Computed values

[GGA-PBEsol] CuCrTe4 [P2/m, no. 10] (remark: without LO-TO splitting): maximum zone-center phonon frequency (no LO-TO splitting) = 249 cm⁻¹
[HSE12s] TlNa2PSe4 [I-42m, no. 121], external pressure of 2 GPa (remark: without LO-TO splitting): maximum zone-center phonon frequency (no LO-TO splitting) = 452 cm⁻¹
[HSE06 hybrid DFT] TaTi2SiC4 [P3m1], -2.4% uniaxial strain along [0001] (remark: without LO-TO splitting): maximum zone-center phonon frequency (no LO-TO splitting) = 784 cm⁻¹
[HSE06+D3(BJ)] OsOBr2 [Immm, no. 71] (remark: without LO-TO splitting): maximum zone-center phonon frequency (no LO-TO splitting) = 882 cm⁻¹
[r2SCAN meta-GGA] ordered PbZnS1.5Te0.5 [R3m, no. 160] (remark: without LO-TO splitting): maximum zone-center phonon frequency (no LO-TO splitting) = 303 cm⁻¹
[SevenNet-l3i5 (machine-learned potential)] Bi2PtLa [P4/nmm, no. 129] (remark: without LO-TO splitting): maximum zone-center phonon frequency (no LO-TO splitting) = 111 cm⁻¹
[MACE-MPA-0+D3(BJ) (machine-learned potential)] chlorotrifluoromethane [Cmc21, no. 36], external pressure of 4 GPa (remark: without LO-TO splitting): maximum zone-center phonon frequency (no LO-TO splitting) = 1066 cm⁻¹
[r2SCAN meta-GGA] CsC2O2 [C2/m, no. 12] (remark: without LO-TO splitting): maximum zone-center phonon frequency (no LO-TO splitting) = 1789 cm⁻¹
[PET-OMAD-S (machine-learned potential)] SnKH [Ama2, no. 40] (remark: without LO-TO splitting): maximum zone-center phonon frequency (no LO-TO splitting) = 1439 cm⁻¹
[SevenNet-0 (machine-learned potential)] TaWGe2Si2 [Cm, no. 8] (remark: without LO-TO splitting): maximum zone-center phonon frequency (no LO-TO splitting) = 312 cm⁻¹
[SOGGA] Al2TeSe4 [I4/m, no. 87], ε_[110] = -1%, uniaxial (remark: without LO-TO splitting): maximum zone-center phonon frequency (no LO-TO splitting) = 402 cm⁻¹
[GGA-PBEsol] c-zirconium(IV) nitride [I-43d, no. 220], under biaxial strain of +2% in the (001) plane, other dimensions fixed (remark: without LO-TO splitting): maximum zone-center phonon frequency (no LO-TO splitting) = 637 cm⁻¹
[r2SCAN meta-GGA] PdNiAuIn [Pmmm], -1% biaxial strain in the (001) plane (remark: without LO-TO splitting): maximum zone-center phonon frequency (no LO-TO splitting) = 203 cm⁻¹
[GGA-PBEsol] In2Rh [I4/mcm, no. 140] (remark: without LO-TO splitting): maximum zone-center phonon frequency (no LO-TO splitting) = 230 cm⁻¹
[optB88-vdW] LaOBr [P4/nmm], at 0.5 GPa (remark: without LO-TO splitting): maximum zone-center phonon frequency (no LO-TO splitting) = 438 cm⁻¹
[r2SCAN+D3(BJ)] PtSeSO8 [Cm, no. 8], (010)-plane biaxial strain: +1.6% (remark: without LO-TO splitting): maximum zone-center phonon frequency (no LO-TO splitting) = 1341 cm⁻¹